First-principles data

Q: What does DFT (r2SCAN) give for GeMg2Pd5Si2 (space group P4/mbm)?
A: The energy of formation is -0.5 eV/atom.

Task: estimate the DFT (r2SCAN) result for V3Ni4Ga2 (space group P-3m1).
Answer: net moment 0.0 μB/atom

Task: estimate the r2SCAN shifted to the HSE06 gap result for NaMoO2(PO4) (space group P21/c).
Answer: onset of direct absorption at 1 per μm 4.30 eV, computed onset above band gap 0.14 eV, onset of direct absorption at 10 per μm 4.66 eV, direct absorption at 589 nm 0.00 per μm and efficiency of an ideal solar cell 0.5 μm thick by direct absorption 0.0 %

Task: estimate the r2SCAN+rVV10 result for Ag3NbSe2Te2 (space group Cmm2).
Answer: elastic constant (C44) 7.7 GPa, elastic constant (C55) 6.3 GPa and elastic constant (C66) 18.0 GPa